First-principles data

[r2SCAN with half a core hole] amorphous InGaZnO4 of low density (5.53 g/cm³), O atom (of those within 4 Å) whose 1s level changes most at an O vacancy (charge 0) (remark: such values missed their lab check; a learned potential made the glass; some sites may ionize in a larger cell; some sites include a lasting rearrangement of the glass): onset of the O K-edge absorption (where the cross-section reaches 0.25 Mb, with 1 eV broadening, calibrated to ZnO's measured peak, mean over 16 sites) = 531.79 eV, onset of the O K-edge absorption (where the cross-section reaches 0.25 Mb, with 1 eV broadening, calibrated to ZnO's measured peak, lowest of 16 sites) = 530.64 eV, onset of the O K-edge absorption (where the cross-section reaches 0.25 Mb, with 1 eV broadening, calibrated to ZnO's measured peak, highest of 16 sites) = 532.48 eV, scatter (1σ) of the onset of the O K-edge absorption (over 16 sites) = 0.56 eV, onset of the O K-edge absorption (where the cross-section reaches 0.25 Mb, with 1 eV broadening, calibrated to ZnO's measured peak, mean over the 3 sites where it's bonded to 2 Ga and 1 Zn) = 532.32 eV, onset of the O K-edge absorption (where the cross-section reaches 0.25 Mb, with 1 eV broadening, calibrated to ZnO's measured peak, mean over the 5 sites where it's bonded to 1 In, 1 Ga and 1 Zn) = 531.60 eV